With r2SCAN+U, we obtain for Mn3TeO8 [P1] an elastic stiffness constant C24 of -29.1 GPa, an elastic stiffness constant C25 of -10.2 GPa, an elastic stiffness constant C26 of -27.4 GPa, an elastic stiffness constant C34 of -1.6 GPa, an elastic stiffness constant C35 of -16.1 GPa and an elastic stiffness constant C36 of -4.9 GPa.
With r2SCAN, we obtain for SrIrSiO6 [P312] an elastic stiffness constant C11 of 271 GPa, an elastic stiffness constant C12 of 123 GPa, an elastic stiffness constant C13 of 66.4 GPa, an elastic stiffness constant C33 of 143 GPa, an elastic stiffness constant C44 of 47.1 GPa and an elastic stiffness constant C15 of 19.9 GPa.
With r2SCAN+rVV10, we obtain for MnTeSe4 [C2/m] an elastic stiffness constant C11 of 33.8 GPa, an elastic stiffness constant C12 of 16.1 GPa, an elastic stiffness constant C13 of 22.1 GPa, an elastic stiffness constant C22 of 98.5 GPa, an elastic stiffness constant C23 of 24.5 GPa and an elastic stiffness constant C33 of 86.5 GPa.
With r2SCAN, we obtain for Li4La3Ge4 [Immm] an elastic stiffness constant C44 of 29.6 GPa, an elastic stiffness constant C55 of 45.3 GPa and an elastic stiffness constant C66 of 55.3 GPa.